DFT results

## Al3PAsSb (C222)
PBEsol results
B_0: 69 GPa